Relaxed structures from a DFT study of an O vacancy near the interface of orthorhombic Hf0.5Zr0.5O2(100) on amorphous Al2O3

They can include metastable forms and reference structures, such as a clean host or a free molecule. Learned potentials proposed many of the starting structures, and made any amorphous part.

A periodic cell (Al108Hf50O361Zr50), relaxed in HSE06:
569
Lattice="11.3553 11.343 0 -11.2586 11.343 0 0 0 24.4208" pbc="T T T"
O -7.691 8.174 0.118
O 3.618 8.174 0.122
O -3.768 8.67 0.103
O 7.537 8.672 0.107
O -6.826 10.779 0.094
O 4.481 10.78 0.095
O -5.053 12.942 0.098
O 6.254 12.941 0.097
O -4.146 15.307 0.054
O 7.161 15.308 0.054
O 1.385 3.393 0.171
O -2.675 6.103 0.171
O 1.429 14.736 0.168
O -6.555 15.838 0.238
O 4.751 15.837 0.232
O -2.629 17.447 0.176
O -1.231 10.07 0.393
O 10.075 10.071 0.392
O -0.169 6.457 0.518
O -9.499 10.99 0.519
O 1.808 10.989 0.52
O -2.278 13.529 0.495
O 9.026 13.528 0.49
O -0.121 17.802 0.516
Zr -4.896 11.113 0.945
Zr 6.411 11.112 0.946
Zr -2.437 4.248 1.149
Zr 4.147 6.385 1.06
Zr -9.345 12.981 1.133
Zr 1.959 12.982 1.132
Zr 4.195 17.727 1.055
Zr -0.202 8.311 1.23
Zr -2.39 15.591 1.151
Zr -0.156 19.655 1.23
Hf 1.079 5.065 1.421
Hf 1.125 16.409 1.417
Hf -3.749 7.212 1.504
Hf -8.06 9.734 1.461
Hf 3.247 9.734 1.464
Hf -5.719 14.386 1.469
Hf 5.588 14.387 1.465
Hf -3.702 18.558 1.509
Hf -1.389 11.96 1.552
Hf 9.918 11.961 1.551
O -7.48 13.175 1.806
O 3.825 13.175 1.803
O -3.153 10.963 1.961
O 8.155 10.964 1.961
O -0.657 4.053 2.079
O 1.538 8.613 2.078
O -0.611 15.4 2.081
O 1.585 19.957 2.074
O -5.379 6.19 2.237
O 5.923 6.202 2.252
O -1.855 7.926 2.42
O -1.808 19.271 2.421
O 0.417 1.149 2.489
O 2.798 5.651 2.527
O -6.22 10.222 2.463
O 5.087 10.221 2.463
O 0.464 12.491 2.489
O 2.844 16.994 2.521
O -3.952 14.762 2.564
O 7.355 14.761 2.562
O -7.452 8.009 2.736
O 3.856 8.009 2.745
O -5.205 12.568 2.711
O 6.101 12.568 2.708
O 1.628 3.41 2.793
O -2.939 5.672 2.798
O 1.673 14.752 2.789
O -2.894 17.017 2.803
O -0.754 10.298 2.879
O -0.704 21.643 2.875
O 0.385 6.42 3.097
O -4.205 8.553 3.097
O 7.103 8.557 3.103
O -8.657 10.957 3.115
O 2.649 10.956 3.116
O 0.429 17.767 3.095
O -1.86 13.126 3.209
O 9.447 13.126 3.208
O -6.376 15.305 3.217
O 4.93 15.303 3.213
Zr -2.512 9.656 3.708
Zr 8.797 9.66 3.71
Zr -6.911 11.981 3.727
Zr 4.396 11.982 3.725
Zr -0.157 2.896 3.78
Zr 2.113 7.434 3.792
Zr -0.111 14.239 3.779
Zr 2.161 18.778 3.787
Zr -4.714 5.134 3.862
Zr -4.666 16.476 3.867
Hf 3.077 4.092 4.121
Hf -1.419 6.372 4.077
Hf -5.975 8.653 4.086
Hf 5.334 8.653 4.093
Hf -10.501 10.902 4.102
Hf 0.805 10.9 4.103
Hf -3.695 13.189 4.078
Hf 7.611 13.192 4.076
Hf 3.124 15.433 4.114
Hf -1.371 17.716 4.079
O -3.564 11.123 4.633
O 7.74 11.126 4.631
O -8.057 13.377 4.635
O 3.244 13.374 4.631
O -1.282 4.345 4.67
O -5.845 6.623 4.707
O 5.478 6.625 4.738
O 0.967 8.869 4.66
O -1.237 15.69 4.671
O 1.011 20.213 4.655
O 0.16 1.29 5.125
O 2.426 5.835 5.133
O -2.078 8.107 5.087
O -6.606 10.395 5.114
O 4.703 10.395 5.111
O 0.209 12.631 5.124
O 2.47 17.176 5.122
O -2.034 19.45 5.088
O -4.312 14.881 5.183
O 6.996 14.885 5.182
O 1.328 3.553 5.415
O -3.199 5.834 5.381
O -7.739 8.128 5.384
O 3.572 8.127 5.392
O -5.437 12.641 5.38
O 5.865 12.647 5.376
O 1.373 14.895 5.412
O -3.161 17.177 5.394
O -0.868 21.718 5.447
O -0.909 10.371 5.453
O -0.164 6.581 5.808
O -4.665 8.868 5.795
O 6.642 8.872 5.805
O -9.2 11.102 5.829
O 2.109 11.101 5.831
O -2.4 13.38 5.824
O 8.904 13.382 5.824
O -6.892 15.657 5.846
O 4.406 15.652 5.838
O -0.117 17.926 5.808
Zr -2.551 4.089 6.414
Zr 4.233 6.372 6.42
Zr -0.285 8.632 6.411
Zr -4.789 10.901 6.392
Zr 6.518 10.91 6.39
Zr -9.298 13.136 6.41
Zr 2.007 13.135 6.407
Zr -2.504 15.43 6.416
Zr 4.284 17.712 6.408
Zr -0.243 19.979 6.405
Hf 0.968 5.149 6.732
Hf -3.536 7.427 6.713
Hf -8.042 9.703 6.742
Hf 3.265 9.706 6.745
Hf -1.271 11.962 6.727
Hf 10.034 11.966 6.728
Hf -5.756 14.219 6.748
Hf 5.549 14.225 6.745
Hf 1.017 16.493 6.724
Hf -3.493 18.772 6.724
O -0.719 4 7.311
O -5.222 6.277 7.258
O 6.065 6.304 7.329
O 1.547 8.6 7.312
O -2.986 10.838 7.319
O 8.319 10.839 7.32
O -7.469 13.073 7.307
O 3.835 13.079 7.308
O -0.673 15.345 7.312
O 1.587 19.948 7.306
O 0.464 1.122 7.731
O 2.74 5.674 7.722
O 0.511 12.464 7.731
O 2.784 17.02 7.706
O -1.776 7.961 7.76
O -6.252 10.212 7.792
O 5.054 10.223 7.785
O -3.991 14.762 7.755
O 7.317 14.766 7.755
O -1.729 19.301 7.757
O -2.851 5.681 7.989
O -7.404 7.964 8.005
O 3.914 7.962 8.017
O -0.653 10.206 8.045
O -5.111 12.502 8.046
O 6.197 12.508 8.041
O -2.81 17.02 7.991
O -0.61 21.553 8.039
O 1.623 3.403 8.062
O 1.664 14.743 8.059
O 0.391 6.315 8.448
O -4.129 8.531 8.449
O 0.437 17.65 8.449
O 7.182 8.524 8.464
O -8.608 10.823 8.497
O 2.702 10.824 8.498
O -1.843 13.124 8.482
O 9.466 13.127 8.481
O -6.335 15.337 8.492
O 4.959 15.338 8.488
Zr -4.669 5.165 9.013
Zr 2.147 7.379 9.016
Zr 4.447 11.933 9.047
Zr -4.623 16.506 9.024
Zr 2.181 18.73 9.01
Zr -0.18 2.868 9.053
Zr -2.451 9.715 9.083
Zr 8.852 9.719 9.084
Zr -6.864 11.929 9.052
Zr -0.14 14.21 9.051
Hf -10.471 10.812 9.3
Hf 0.841 10.812 9.305
Hf -1.365 17.733 9.347
Hf 3.125 4.029 9.375
Hf -1.411 6.396 9.354
Hf -5.911 8.578 9.405
Hf 5.396 8.592 9.414
Hf -3.64 13.192 9.421
Hf 7.669 13.2 9.418
Hf 3.159 15.349 9.369
O -5.916 6.541 9.832
O 0.975 8.809 9.939
O -8.038 13.323 9.947
O 3.261 13.317 9.949
O 0.999 20.155 9.927
O -1.212 4.375 10.002
O -3.572 11.174 9.984
O 7.731 11.181 9.981
O -1.177 15.716 10.001
O 2.512 17.08 10.238
O 0.21 1.189 10.297
O 2.406 5.73 10.266
O 0.263 12.538 10.296
O -4.216 14.931 10.341
O 7.097 14.941 10.338
O -1.995 8.124 10.414
O -1.952 19.456 10.409
O -3.226 5.89 10.546
O -6.55 10.334 10.508
O 4.749 10.347 10.514
O -3.207 17.226 10.53
O -0.979 10.433 10.638
O 10.317 10.43 10.636
O 1.318 3.472 10.722
O 3.598 8.042 10.658
O -7.768 8.063 10.665
O -5.504 12.687 10.726
O 5.802 12.701 10.721
O 1.366 14.826 10.723
O -4.511 8.9 11.005
O 6.79 8.917 11.002
O -0.19 6.621 11.183
O -9.179 10.929 11.19
O 2.123 10.928 11.197
O -2.352 13.37 11.165
O 8.954 13.372 11.164
O -6.884 15.569 11.232
O 4.424 15.584 11.23
O -0.13 17.958 11.175
Zr -9.377 12.906 11.526
Zr 1.929 12.901 11.532
Zr 4.101 6.249 11.641
Zr 4.157 17.624 11.639
Zr -2.673 4.164 11.653
Zr -0.236 8.757 11.654
Zr -4.783 10.857 11.703
Zr 6.521 10.874 11.701
Zr -2.631 15.5 11.651
Zr -0.193 20.098 11.651
Hf 0.801 5.061 11.878
Hf 0.849 16.4 11.891
Hf -3.392 18.761 11.933
Hf -3.423 7.42 11.964
Hf -7.912 9.541 12.117
Hf 3.403 9.532 12.116
Hf -1.244 11.956 12.179
Hf 10.063 11.958 12.178
Hf -5.933 14.058 12.236
Hf 5.373 14.078 12.232
O -5.398 6.848 12.34
O 5.892 6.842 12.289
O -0.852 4.129 12.656
O 2.339 5.939 12.736
O -2.862 10.688 12.715
O 8.441 10.689 12.713
O -0.807 15.473 12.657
O 2.404 17.276 12.729
O 1.512 8.543 12.789
O -7.847 13.318 12.773
O 3.46 13.331 12.769
O 1.557 19.883 12.789
O 0.391 1.647 12.925
O 0.437 12.992 12.927
O -4.158 14.717 12.961
O 7.153 14.724 12.962
O -2.991 5.711 13.099
O -1.625 8.093 13.132
O -0.183 10.358 13.117
O -2.953 17.053 13.079
O -1.584 19.431 13.12
O -0.133 21.699 13.109
O -6.099 9.79 13.182
O 5.214 9.788 13.178
O -5.158 12.248 13.219
O 6.145 12.256 13.216
O -7.488 7.706 13.434
O 3.813 7.721 13.437
O 7.383 8.245 13.809
O -3.914 8.262 13.83
O -1.873 1.976 13.904
Al -0.337 2.987 13.944
O 1.366 3.877 13.917
Al -5.675 7.809 13.89
Al 5.622 7.808 13.874
O -8.433 10.439 13.904
O 2.88 10.443 13.899
O -1.828 13.32 13.907
Al -0.293 14.331 13.944
O 1.412 15.224 13.912
Al 2.16 18.509 14.047
Al 2.109 7.17 14.052
Al -2.63 9.512 14.084
Al 8.666 9.501 14.072
O -6.853 15.143 14.143
O 4.458 15.152 14.14
Al 2.883 2.902 14.198
Al 1.209 9.921 14.195
Al 2.934 14.256 14.194
Al 1.251 21.258 14.196
Al -3.338 14.071 14.362
Al 7.972 14.071 14.36
O 0.31 6.383 14.481
O 0.36 17.722 14.463
Al -3.623 5.745 14.747
Al -1.129 7.365 14.745
Al -3.579 17.094 14.73
Al -1.08 18.705 14.731
O -5.375 6.086 14.793
O 5.924 6.086 14.763
Al -4.857 11.669 14.848
Al 6.449 11.668 14.842
Al -7.092 9.944 15.013
Al 4.218 9.941 15.009
Al 4.471 5.181 15.197
Al 4.522 16.526 15.203
O 1.584 8.434 15.29
O 7.773 10.538 15.264
O -3.524 10.551 15.271
O 1.633 19.77 15.29
O -3.211 4.142 15.413
Al 0.962 4.971 15.404
O 2.756 5.824 15.357
O -1.272 9.062 15.406
O -3.169 15.493 15.404
Al 1.011 16.315 15.403
O 2.803 17.164 15.355
O -1.224 20.399 15.394
O -6.029 8.527 15.493
O 5.283 8.524 15.486
O 7.059 13.146 15.492
O -4.256 13.152 15.496
O -0.503 3.875 15.588
O -10.53 10.972 15.64
O 0.783 10.979 15.64
O -8.919 13.439 15.559
O 2.391 13.453 15.558
O -0.457 15.223 15.584
O -2.389 6.608 15.735
O -2.339 17.949 15.722
O -6.241 11.316 15.811
O 5.066 11.316 15.807
O -8.065 9.929 16.532
O 3.246 9.927 16.53
Al -9.602 12.238 16.515
Al 1.713 12.247 16.511
Al -0.285 9.968 16.589
Al -1.895 15.343 16.648
Al -0.244 21.303 16.586
Al -1.938 3.99 16.657
O 4.447 4.904 16.951
Al 6.124 8.149 16.995
Al -5.182 8.151 17
Al 2.209 8.639 16.952
Al -3.089 10.305 16.966
Al 8.212 10.303 16.959
O 4.491 16.246 16.955
Al 2.255 19.981 16.952
O 1.165 5.233 17.225
Al -3.928 13.333 17.191
Al 7.379 13.332 17.189
O 1.21 16.577 17.223
O -2.226 2.328 17.276
O -3.448 8.632 17.335
O 7.86 8.628 17.329
O -2.177 13.679 17.264
O -4.657 6.463 17.431
O -1.486 10.91 17.445
O 9.814 10.902 17.44
O -4.608 17.804 17.419
Al 2.919 5.663 17.479
Al -6.967 10.996 17.498
Al 4.343 10.996 17.494
Al 2.964 17.004 17.483
Al -2.75 6.88 17.676
Al -2.703 18.223 17.67
O 0.47 1.378 17.758
O 3.084 7.382 17.777
O 0.715 9.167 17.813
O -3.944 11.643 17.766
O 7.355 11.639 17.758
O 0.526 12.732 17.752
O 3.129 18.723 17.779
O 0.759 20.507 17.811
O -5.962 9.416 17.933
O 5.349 9.416 17.93
O -8.473 11.969 17.86
O 2.837 11.97 17.857
O -4.81 14.573 17.887
O 6.495 14.572 17.881
Al -5.318 16.207 17.909
Al 5.987 16.206 17.91
O -2.32 5.079 17.989
O -2.277 16.424 17.985
Al 10.158 12.543 18.201
Al -1.141 12.558 18.184
O -0.98 7.15 18.265
O -0.935 18.491 18.264
Al 0.211 5.85 18.599
Al 0.256 17.191 18.599
O -6.2 11.647 19.001
O 5.107 11.641 19.003
Al -9.62 12.419 19.18
Al 1.689 12.418 19.178
O 3.1 5.34 19.302
Al 0.042 8.335 19.311
O 3.144 16.681 19.304
Al 0.087 19.677 19.31
O 1.209 6.996 19.493
Al -4.374 11.446 19.476
Al 6.934 11.446 19.471
O 1.253 18.336 19.494
Al -6.317 9.211 19.616
Al 4.993 9.215 19.614
O -3.329 6.805 19.726
O -5.402 16.285 19.675
O 5.904 16.281 19.676
O -3.283 18.147 19.727
O -1.13 2.097 19.771
O 1.663 2.833 19.755
O -0.463 4.723 19.773
Al 3.05 7.24 19.764
O -8.093 9.194 19.844
O 3.217 9.196 19.843
O -1.088 13.432 19.765
O 1.709 14.174 19.756
O -0.42 16.061 19.769
Al 3.095 18.581 19.766
O -6.323 7.473 19.873
O 4.986 7.477 19.872
Al -2.272 5.134 19.959
O -10.784 11.181 19.99
O 0.523 11.181 19.988
O 8.798 11.504 20.047
Al -2.228 16.477 19.958
O -1.476 8.899 20.145
O -2.524 11.496 20.073
O -1.43 20.242 20.145
Al 3.037 3.878 20.249
O -3.195 3.696 20.318
Al -5.004 6.458 20.348
O -6.823 14.178 20.336
O 4.484 14.176 20.337
O -3.146 15.036 20.318
Al 3.083 15.218 20.25
Al 0.066 3.186 20.41
Al 6.302 6.46 20.351
O -4.915 10.016 20.365
O 6.399 10.018 20.364
Al -6.82 12.421 20.446
Al 4.486 12.419 20.446
O -4.473 12.977 20.365
O 6.84 12.975 20.362
Al 0.108 14.524 20.407
O -8.5 11.879 20.512
O 2.807 11.879 20.51
Al -4.996 14.725 20.478
Al 6.312 14.723 20.48
Al -2.682 13.303 20.644
Al 8.63 13.309 20.641
Al -1.072 10.591 20.67
Al 10.237 10.589 20.669
Al -9.256 10.234 20.753
Al 2.052 10.234 20.752
O 0.824 8.934 20.978
O 0.869 20.278 20.978
Al -2.402 7.695 21.149
Al -2.356 19.037 21.149
O -1.987 5.99 21.568
O -1.941 17.332 21.568
O 3.035 7.169 21.815
O 3.08 18.51 21.813
O 2.495 4.292 21.941
O 2.541 15.632 21.941
O -3.567 8.712 22.038
O 7.739 8.71 22.041
O -6.266 11.642 21.971
O 5.04 11.641 21.971
O 0.197 2.752 22.122
O -4.89 6.258 22.085
Al -4.997 10.296 22.116
Al 6.31 10.296 22.116
O 0.24 14.093 22.12
O -4.845 17.603 22.089
O -5.04 14.873 22.291
O 6.271 14.87 22.291
Al 0.266 8.113 22.416
O -8.526 10.09 22.422
O 2.781 10.091 22.423
O -1.018 10.557 22.423
O 10.284 10.558 22.421
O -2.539 13.408 22.413
O 8.772 13.406 22.41
Al 0.314 19.455 22.416
O 0.465 6.355 22.453
O 0.511 17.697 22.451
O -6.013 8.889 22.567
O 5.294 8.89 22.569
Al 2.123 5.901 22.654
Al 2.17 17.242 22.652
Al -7.716 8.547 22.809
Al 3.591 8.549 22.812
Al 1.772 2.975 22.918
O -1.445 7.981 22.903
Al 1.816 14.316 22.916
O -1.398 19.324 22.903
Al -4.713 7.781 23.116
Al 6.592 7.782 23.121
Al -7.628 11.48 23.108
Al 3.679 11.481 23.11
Al -1.248 5.998 23.296
Al -1.202 17.341 23.297
Al -1.134 2.467 23.425
Al -2.466 9.575 23.413
Al 8.84 9.576 23.413
O -3.893 10.861 23.404
O 7.415 10.861 23.403
O -8.542 12.941 23.392
O 2.762 12.94 23.39
Al -3.982 13.848 23.393
Al -1.089 13.81 23.428
Al 7.331 13.846 23.396
Al -5.205 16.331 23.417
Al 6.103 16.329 23.414
O -1.272 4.222 23.783
O 0.807 8.935 23.841
Al 0.236 10.673 23.828
O -1.225 15.566 23.784
O 0.853 20.279 23.84
Al 0.283 22.016 23.827
O -0.177 1.091 24.235
O -0.128 12.433 24.236
O -5.383 6.685 24.34
O 5.926 6.684 24.347
O 2.427 5.827 24.381
O 2.474 17.169 24.378
